First-principles data

Compound  Symmetry  System  Functional  Result
tetragonal ZnLiNO₄  I4̄  -  DFT (PBEsol)  minimum optical phonon frequency ω_min at the Γ point (imaginary modes negative) 137.4 cm^-1; mean clamped-ion dielectric constant 2.948; isotropically averaged refractive index n(λ → ∞) 1.717; linear birefringence (e-ray index minus o-ray index) -0.002
L21 FeCo₂Si  -  -2.4% uniaxial deformation along [001]  DFT (r2SCAN)  minimum optical phonon frequency ω_min at the Γ point (imaginary modes negative) 266.4 cm^-1
trigonal Ge₆SiC  P3m1  +0.75% equibiaxial strain in (0001)  GFN1-xTB (tight binding)  minimum optical phonon frequency ω_min at the Γ point (imaginary modes negative) 42.94 cm^-1
hexagonal Ir₃V  P6₃/mmc  -  DFT (PBEsol)  minimum optical phonon frequency ω_min at the Γ point (imaginary modes negative) 87.83 cm^-1
PbGe2S2Se  Cmc21  -  DFT (r2SCAN)  minimum optical phonon frequency ω_min at the Γ point (imaginary modes negative) 31.92 cm^-1
cubic RhRuHf₂  Fm3̄m  -  hybrid DFT (HSE06)  minimum optical phonon frequency ω_min at the Γ point (imaginary modes negative) 143.8 cm^-1
tetragonal GaInLi₂Se₄  I4̄  at a pressure of 6 GPa  DFT (r2SCAN)  minimum optical phonon frequency ω_min at the Γ point (imaginary modes negative) 57.93 cm^-1; mean clamped-ion dielectric constant 5.543; isotropically averaged refractive index n(λ → ∞) 2.354; linear birefringence (e-ray index minus o-ray index) 0.052
orthorhombic ordered Mg₀.₇₅Hg₀.₂₅O  Pmmm  -  DFT (PBEsol)  minimum optical phonon frequency ω_min at the Γ point (imaginary modes negative) -78.87 cm^-1